DFT results

When one impact of a neutral 25 eV Ar atom on β-Si$_3$N$_4$ (0001) with surface densities of 6.0 F and 6.0 NH per square nanometre (at normal incidence onto a 0 K slab, aimed 0.1 Å from the highest Si, flight line 0.93 Å from F (height 1.1 Å above the top) and 0.10 Å from Si (depth 0.1 Å below the top)) is calculated with r2SCAN molecular dynamics (remark: not checked against measurements; one trajectory, not a mean), the final count N$_{broken}$ of broken slab bonds is 0.00.
We ran r2SCAN molecular dynamics on one impact of a neutral 50 eV Ar atom on molybdenum (110) with 0.5 monolayer of adsorbed oxygen in threefold hollow sites, forming a (2×1) superstructure (normal incidence (polar angle 0°), impact parameter 0.1 Å to the highest atom (O), 0.10 Å to O 1.1 Å above the top and 1.65 Å to Mo at the top, slab temperature 0 K) (remark: not checked against measurements; one trajectory, not a mean) and found that its number of ruptured slab bonds left unhealed between the remaining atoms after relaxation is 18 and its number of new bonds in the slab between the atoms that remain, after relaxing is 22.
We ran r2SCAN molecular dynamics on one impact of a neutral 35 eV Ar atom on initially adsorbate-free p(2×2) asymmetric-dimer Si(100) slab with F added at an areal density of 13.5 nm⁻² (perpendicular incidence, path 0.72 Å from F lying 1.0 Å above the top and 1.81 Å from Si lying 0.2 Å below the top, slab temperature 0 K) (remark: not checked against measurements; one trajectory, not a mean) and found that its number of ruptured slab bonds left unhealed between the remaining atoms after relaxation is 3 and its number of new bonds in the slab between the atoms that remain, after relaxing is 4.